{"compound": "PbGaIO6", "space_group": "#149", "system": "+1% biaxial strain parallel to (0001)", "method": "GW (G0W0 from HSE06)", "computed Eg^dir [eV]": 4.689}
{"compound": "KLaCs2I6", "space_group": "R3", "method": "GW (G0W0 from r²SCAN)", "computed Eg^dir [eV]": 5.909}